Calculated properties

r2SCAN predicts that the (0001) surface of Ir2SrO6 in P-31m (outermost layer half a layer of Sr, subsurface 3 O) has an outward relaxation of surface Sr atoms relative to the slab center of -0.49 angstrom.
r2SCAN predicts that the (100) surface of ZnAl4O7 in C2/c (ending in half a plane of ZnO over AlO2) has an outward relaxation of surface O atoms relative to the slab center of -0.39 angstrom and an outward relaxation of surface Zn atoms relative to the slab center of -0.80 angstrom.
r2SCAN gives the (010) surface of NaCdVO4 in Cmcm (ending in 2 O over Na) an outward relaxation of surface O atoms relative to the slab center of -0.12 angstrom.
r2SCAN+rVV10 predicts that the (10-1) surface of In3Sc2YSe6 in C2/m (outermost layer 2 Se, subsurface Se) has an outward relaxation of surface Se atoms relative to the slab center of -0.13 angstrom.
r2SCAN+rVV10 gives the (001) surface of SmSbTe in P4/nmm (outermost layer Te, subsurface Sm) an outward relaxation of surface Te atoms relative to the slab center of 0.06 angstrom.
r2SCAN predicts that the (10-2) surface of VMgBiO5 in P21/c (outermost layer O, subsurface BiO, O, V, Mg and O) has an outward relaxation of surface O atoms relative to the slab center of 1.02 angstrom.
r2SCAN gives the (11-20) surface of YbHgPb in P63/mmc (ending in YbHgPb over YbHgPb) an outward relaxation of surface Yb atoms relative to the slab center of -0.17 angstrom, an outward relaxation of surface Hg atoms relative to the slab center of 0.40 angstrom and an outward relaxation of surface Pb atoms relative to the slab center of 0.16 angstrom.
r2SCAN gives the (0001) surface of MgGeF6 in R-3 (outermost layer half a layer of Mg, subsurface 3 F) an outward relaxation of surface Mg atoms relative to the slab center of -2.12 angstrom.
r2SCAN predicts that the (010) surface of M'-YTaO4 in P2/c (ending in 2 O over Y) has an outward relaxation of surface O atoms relative to the slab center of -0.01 angstrom.
r2SCAN gives the (010) surface of Ba8IrPt2Au in Cmmm (ending in Ba over Ba and Ba4IrPt2Au) an outward relaxation of surface Ba atoms relative to the slab center of -0.20 angstrom.
r2SCAN gives the (011) surface of Cu4P3Se4 in P-1 (outermost layer Se, subsurface Cu) an outward relaxation of surface Se atoms relative to the slab center of 0.07 angstrom.
r2SCAN+rVV10 predicts that the (101) surface of SnGa2Te in I-42d (outermost layer half a layer of Ga, subsurface Te) has an outward relaxation of surface Ga atoms relative to the slab center of -0.76 angstrom.
r2SCAN gives the (101) surface of ZrAg2F6 in P42/mnm (outermost layer AgF, subsurface F) an outward relaxation of surface F atoms relative to the slab center of -0.25 angstrom and an outward relaxation of surface Ag atoms relative to the slab center of -0.46 angstrom.
r2SCAN gives the (100) surface of AgSmAs2 in P4/nmm (outermost layer AgSmAs2, subsurface AgSmAs2) an outward relaxation of surface Sm atoms relative to the slab center of -0.24 angstrom and an outward relaxation of surface Ag atoms relative to the slab center of -0.02 angstrom.
r2SCAN+U gives the (010) surface of CaMn2O4 in Pbcm (ending in 2 O over 2 Mn) an outward relaxation of surface O atoms relative to the slab center of -0.15 angstrom.
r2SCAN gives the (100) surface of bcc Nb (outermost layer Nb, subsurface Nb) an outward relaxation of surface Nb atoms relative to the slab center of -0.18 angstrom.